First-principles data

r2SCAN+rVV10 predicts that germanium (100) surface, initially bare with p(2×2) buckled dimers, after adsorption of 0.8 × 10¹⁴ HCl molecules/cm² (1.28 nm² cell) (remark: from a provisional projection) has a mean ICOHP per H-Ge bond, added H with 1 Ge neighbors of -6.03 eV and a ⟨ICOBI⟩(H–Ge), added H, CN_Ge = 1 of 0.93.